Crystal; Space group; Theory; Result
ScAgZrS4; Imma; DFT (r2SCAN); electron effective mass 0.37 mₑ
Li2Au4YLa5; I4mm; DFT (r2SCAN); density of states N(E) averaged over approximately EF ± 0.4 eV 0.918 states/eV per atom